| crystal | case | method | remark | result |
|---|---|---|---|---|
| decomposition of adsorbed cyclo[C(CHC)CCCHCH] to adsorbed cyclo[CCCCHCH] and adsorbed CHC on Ru(10-15) | - | RPBE//rev-vdW-DF2 | - | barrier height from the adsorbed reactant to the transition state 1.13 eV |
| reaction CH* → C* + H* on Mo/Si-terminated tetragonal MoSi2(110) | - | RPBE//rev-vdW-DF2 | - | barrier height from the adsorbed reactant to the transition state 1.73 eV |
| (CH$_{3}$)$_{3}$CNH$_{2}$* → CH$_{3}$C(CH$_{2}$)(CH$_{3}$)NH$_{2}$* + H* on Rh(111) precovered with 7.9 NH/nm² | cell cross-section 1.01 nm^2 | r²SCAN+rVV10//rev-vdW-DF2 | the same calculation in rev-vdW-DF2 missed its lab check on clean surfaces' barriers; the layer rearranges into a higher form than its reference, and a lower one may exist; the slab's lower magnetic state isn't used | barrier height from the adsorbed reactant to the transition state 1.36 eV; apparent activation barrier, referenced to the gas-phase reactant 0.71 eV |
| N$_{2}$H$_{4}$(ads) → 2 NH$_{2}$(ads) on Mo(110) with 8.9 preadsorbed Cl atoms per nm² | cell cross-section 1.12 nm^2 | optB88-vdW//rev-vdW-DF2 | the same calculation in rev-vdW-DF2 missed its lab check on clean surfaces' barriers; the layer rearranges into a higher form than its reference, and a lower one may exist | barrier height from the adsorbed reactant to the transition state 0.72 eV; E$_{TS}$ − E(separately adsorbed products) 2.47 eV; change in apparent activation energy relative to the clean surface, both measured from the gas phase 1.70 eV |